DFT results

Compound & Space group & System & Theory & Strain normal to the (0001) plane [%] \\
\hline
Cl1 P1 Zr1 & P3m1 & +1.2% (0001) biaxial strain & PBE+D3(BJ) & -0.539 \\
MgZn3O4 & P3m1 & -1% biaxial strain in the (0001) plane & DFT (r2SCAN) & 1.002 \\